Simulation summary

| Formula | Symmetry | Theory | Result |
|---|---|---|---|
| Rb2K(CO3)2 | C2/m | DFT-r2SCAN | field gradient Vzz (Rb) 4.45 ×10²¹ V/m²; field gradient's asymmetry (Rb) 0.03; quadrupole coupling size (Rb) 14.4 MHz; highest NQR line (Rb) 7.18 MHz; field gradient Vzz (K) -1.49 ×10²¹ V/m²; field gradient's asymmetry (K) 0.53 |
| Ni2FeSe4 | C2/m | DFT-r2SCAN | site moments (Ni) -0.85 μB; site moments (Fe) 3.31 μB |
| Ca2Zn2As3 | C2/m | DFT-r2SCAN | mean electron effective mass 0.31 electron masses |
| Cs3RuO3 | Cmcm | r²SCAN+rVV10 shifted to the HSE06 gap | calculated onset above band gap 0.06 eV; onset of direct absorption at 10 per μm 4.06 eV; direct absorption at 589 nm 0.00 per μm; efficiency of an ideal solar cell 0.5 μm thick by direct absorption 9.0 % |
| Pt8Te | I4/mmm | DFT-r2SCAN | reflectance (450 nm) 67 %; reflectance (550 nm) 69 %; reflectance (633 nm) 72 %; reflectance (650 nm) 73 % |
| Cs2KAuF6 | Fm-3m | DFT-r2SCAN | field gradient Vzz (Cs) 0.00 ×10²¹ V/m²; field gradient Vzz (K) 0.016 ×10²¹ V/m²; field gradient's asymmetry (K) 0.00; quadrupole coupling size (K) 0.023 MHz; highest NQR line (K) 0.012 MHz; field gradient Vzz (Au) 0.00 ×10²¹ V/m² |
| Sc3Mg2Ga4 | C2/m | DFT-r2SCAN | elastic constant (C11) 102 GPa; elastic constant (C12) 57.9 GPa; elastic constant (C13) 31.0 GPa; elastic constant (C22) 143 GPa; elastic constant (C23) 46.4 GPa; elastic constant (C33) 145 GPa |
| Pd5Pt5Au2 | P-1 | DFT-r2SCAN | calculated band gap 0.0 eV |